Computed values

According to PBEsol, the (10-10) surface of BaSr in P-3m1 (3.7 Å film) has a workfunction of 2.48 eV. According to r²SCAN+rVV10, MgHf5Ir6 in C2/m has a density of states within about 0.4 eV of the Fermi energy of 0.511 states/eV per atom. At the PBEsol level, ZrIr2Cu in P4/mmm shows a density of states within about 0.4 eV of the Fermi energy of 0.690 states/eV per atom. According to PET-MAD-S 1.6 (machine-learned potential), Sc6TeSSe in Cm has a Hill shear modulus of 39.14 GPa, a modulus of elasticity (Hill average) of 99.19 GPa, a max. Γ phonon freq. (computed cell) of 289.9 cm^-1, an energy of mixing ΔE$_{mix}$ (reference states: Sc$_6$Te$_2$Se and Sc$_6$S$_2$Se, both in space group C2/m) of 9.406 meV/atom, a ν$_H$ of 0.267 and a longitudinal sound speed in the polycrystalline material of 5.284 km/s. According to HSE06, an iron-on-copper substitution (FeCu) in CuCNS in #186 (substitution level 1/8) (remark: doubtful: it includes the strain energy of another functional's geometry) has a substitution energy E$_{sub}$ of 0.38 eV. According to HISS, a Sr$_2$PdAg(110) slab in #225 (thickness t = 7.9 Å) has a workfunction of 2.67 eV. According to rVV10, In$_4$Pb$_3$GeTe$_4$ in #6 has a calculated E$_{gap}$ of 0.00 eV. According to AM05, a zirconium-on-iron substitution (ZrFe) in linzhiite (FeSi$_2$) (substitution level 1/8) has a density of states within about 0.4 eV of the Fermi energy of 0.572 states/eV per atom. At the vdW-DF2 level, the (10-11) surface of BaCa2P2 in P-3m1 (3.6 Å film) shows an electron affinity χ of 2.61 eV. According to PBEsol, Pd$_4$CuIn$_3$ in #123 has a V/N of 16.1 Å3/atom. According to MS1, SrSO$_2$ in #41 has a V/N of 16.9 Å3/atom. At the MN15-L level, As substituting for Si (site 1 of 3) in Mg9Si5 in P63/m (1 in 10) shows a density of states within about 0.4 eV of the Fermi energy of 0.222 states/eV per atom.